First-principles data

Q: What does PBEsol+D3(BJ) give for lead on the magnesium site in MgAl₂O₄ spinel (1 in 8)?
A: The calculated max. energy gap near EF is 2.884 eV and the calculated electronic gap between occupied and empty levels is 2.884 eV.

Q: What does r²SCAN give for Ga2Ti2O7 [P21/c]?
A: The calculated max. energy gap near EF is 3.720 eV and the calculated electronic gap between occupied and empty levels is 3.720 eV.

Q: What does HSE06 give for a neutral As-on-Ga antisite (site 5 of 5) in Ga8PAs7 [Pmm2] (32-atom cell)?
A: The calculated max. energy gap near EF is 0.530 eV and the calculated electronic gap between occupied and empty levels is 0.530 eV.

In the lab, undoped AgAlTe2 (chalcopyrite, I-42d) shows a band gap of 2.2 eV.
Task: estimate the HSE06 result for mercury on the silver site in chalcopyrite AgAlTe₂ (1 in 8) (remark: doubtful).
Answer: calculated max. energy gap near EF 1.242 eV, net magnetic moment of the simulation cell (spin only) 0.500 μB and maximum site-projected spin moment 0.148 μB

Task: estimate the PBEsol result for S substituting for N (next to 1 Al and 3 Ga) in InGa5Al2N8 [P-4m2] (1 in 16).
Answer: calculated max. energy gap near EF 1.537 eV and calculated electronic gap between occupied and empty levels 0.000 eV

Task: estimate the r²SCAN result for ZrGe4SiN8 [R3m].
Answer: calculated max. energy gap near EF 1.828 eV and calculated electronic gap between occupied and empty levels 1.828 eV

Q: What does HSE06 give for a neutral lithium vacancy in Li₂ZnGeO₄ [Pmn2₁, No. 31] (32-atom cell)?
A: The calculated max. energy gap near EF is 4.237 eV, the calculated electronic gap between occupied and empty levels is 0.286 eV, the net magnetic moment of the simulation cell (spin only) is 1 μB and the maximum site-projected spin moment is 0.404 μB.

Task: estimate the HSE06 result for ordered Cd₀.₄Zn₀.₆S [Cm, No. 8].
Answer: calculated max. energy gap near EF 2.673 eV and calculated electronic gap between occupied and empty levels 2.673 eV

Experiment gives undoped CuGaSe2 (chalcopyrite, I-42d) a band gap of 1.68 eV (300 K).
Q: What does HSE06 give for hafnium on the gallium site in chalcopyrite CuGaSe₂ (25% Hf) (remark: doubtful: the moment doesn't fit the electron count, so bands are partly filled on this k-mesh)?
A: The calculated max. energy gap near EF is 1.224 eV, the calculated electronic gap between occupied and empty levels is 0.000 eV, the net magnetic moment of the simulation cell (spin only) is 0.749 μB and the maximum site-projected spin moment is 0.387 μB.

Q: What does HSE06 give for a neutral phosphorus vacancy (site 6 of 7) in InGa₂Al₄P₇ [Imm2, No. 44] (28-atom cell)?
A: The calculated max. energy gap near EF is 1.049 eV and the calculated electronic gap between occupied and empty levels is 0.000 eV.

Q: What does DD-r²SCANH give for neutral niobium on the sodium site in Na₃NbSe₄ [I4̄3m, No. 217] (32-atom cell) (remark: doubtful)?
A: The calculated max. energy gap near EF is 0.669 eV.

Q: What does SCAN+rVV10 give for a neutral arsenic vacancy in AlB₂PAs₂ [Imm2, No. 44] (30-atom cell)?
A: The calculated max. energy gap near EF is 0.602 eV and the calculated electronic gap between occupied and empty levels is 0.000 eV.